First-principles data

We ran DFT-HSE06 on InAl4SbAs4 (space group R3m) and found that its a is 4.145 Å, its unit cell dimension c is 50.88 Å, its ρ_calc is 4.239 g cm⁻³, its mean nearest-neighbor separation is 2.496 Å, its minimum first-shell coordination distance d_min of Sb is 2.598 Å and its longest Sb bond length in the first coordination shell is 2.659 Å. When trigonal ZrTi2Ni3Si3 (space group P3m1) is calculated with DFT-r2SCAN, the a is 3.974 Å, the unit cell dimension c is 9.786 Å, the ρ_calc is 5.550 g cm⁻³, the mean nearest-neighbor separation is 2.391 Å, the minimum first-shell coordination distance d_min of Zr is 2.473 Å and the longest Zr bond length in the first coordination shell is 2.533 Å. Experimentally, unstrained ThO2 (Fm-3m) has a density of 9.86 g/cm³ (theoretical density). Experimentally, unstrained ThO2 (cubic, Fm-3m) has a = 5.59 Å. We ran DFT-r2SCAN on cubic ThO2 (space group Fm-3m) (-2.25% strain applied along the [111] axis) and found that its a is 5.590 Å, its ρ_calc is 10.05 g cm⁻³, its mean nearest-neighbor separation is 2.382 Å, its minimum first-shell coordination distance d_min of Th is 2.382 Å, its longest Th bond length in the first coordination shell is 2.433 Å and its ⟨ε⊥⟩ is 0.777 %. When FeMn3B2 (space group Fmm2) (+1% biaxial strain in the (001) plane) is calculated with DFT-r2SCAN, the a is 4.068 Å, the b is 7.071 Å, the unit cell dimension c is 7.137 Å, the ρ_calc is 7.839 g cm⁻³, the mean nearest-neighbor separation is 2.109 Å and the minimum first-shell coordination distance d_min of Mn is 2.146 Å. When orthorhombic CdBe4S2Se3 (space group Imm2) (-3% strain applied along the [010] axis) is calculated with DFT-r2SCAN, the a is 3.659 Å, the b is 3.547 Å, the unit cell dimension c is 27.20 Å, the ρ_calc is 4.229 g cm⁻³, the mean nearest-neighbor separation is 2.214 Å and the minimum first-shell coordination distance d_min of Cd is 2.597 Å. When tetragonal InAsO4 (space group I41/amd) is calculated with DFT-r2SCAN, the a is 6.836 Å, the unit cell dimension c is 6.203 Å, the ρ_calc is 5.815 g cm⁻³ and the mean nearest-neighbor separation is 1.774 Å. We ran DFT-PBEsol on trigonal MgZn2S2Se (space group P3m1) ((0001)-plane biaxial strain: -1%) and found that its a is 3.880 Å, its unit cell dimension c is 9.711 Å, its ρ_calc is 3.910 g cm⁻³, its mean nearest-neighbor separation is 2.348 Å, its minimum first-shell coordination distance d_min of Se is 2.416 Å and its longest Se bond length in the first coordination shell is 2.572 Å. Experimentally, Mo3Sn (Pm-3n) has a = 5.09 Å (A15). We ran DFT-r2SCAN on A15 Mo3Sn (space group Pm-3n) and found that its a is 5.094 Å, its ρ_calc is 10.22 g cm⁻³ and its mean nearest-neighbor separation is 2.622 Å.